Computed values

We ran HSE06 hybrid DFT on a neutral F vacancy defect in NaSrGaF6 [P312, No. 149] (supercell of 27 atoms) and found that its maximum host-atom displacement is 0.108 Å. We ran r2SCAN meta-GGA on Al replacing Nb in fergusonite yttrium orthoniobate [C2/c, No. 15] (substituted fraction x = 1/4) and found that its lattice parameter a is 7.076 Å, its cell length b is 10.97 Å, its cell parameter along the c axis is 5.085 Å, its average of the 4 shortest interatomic distances from the doping site is 1.802 Å and its volume change per atom is -0.833 %. When the neutral Al self-interstitial in In3AlAsSb3 [C2, No. 5] (48-site supercell, all Δμ = 0 relative to the elemental phases) is calculated with r2SCAN+SOC (remark: doubtful: it includes the strain energy of another functional's geometry), the energy of formation is 2.26 eV. When Sn replacing Bi in LaPd6Bi [P4/mmm, No. 123] (substituted fraction x = 1/4) is calculated with optPBE-vdW, the D(E) averaged from about 0.4 eV below to about 0.4 eV above EF is 0.373 states/eV per atom. We ran MACE-MPA-0+D3(BJ) (machine-learned potential) on BaPtO3 [C2/m] and found that its heat of formation is -1.67 eV/atom. When a neutral Sn vacancy defect in Zn2SnSe4 [I-42m, No. 121] (supercell of 35 atoms) is calculated with r2SCAN+rVV10, the calculated widest band gap in the vicinity of the Fermi level is 1.704 eV and the calculated energy of the lowest unoccupied state relative to the highest occupied state is 1.704 eV. We ran HSE06 hybrid DFT on a neutral Na vacancy (site 2 of 2) in Na3Sr2CaSb2Bi [Amm2] (36-atom cell, from the pure elements) (remark: doubtful: it includes the strain energy of another functional's geometry) and found that its energy of formation is 1.59 eV. We ran GGA-PBEsol on BaSrAl4O8 [P1] and found that its electron band mass is 0.42 mₑ.